r2SCAN run on CsRbBr2 [P4/mmm], cell parameters taken from CsRbCl2 finished: mean distance to the nearest neighbour = 3.471 Å, mean distance from the Br site to its 14 nearest neighbours = 3.731 Å
PET-OMAD-S+D3(BJ) (machine-learned potential) run on Ba2SSe [R-3m], [0001] axis strained uniaxially by -1.6% finished: energy relative to the unstrained cell = 1.008 meV/atom, uniaxial stress, positive in tension = -0.604 GPa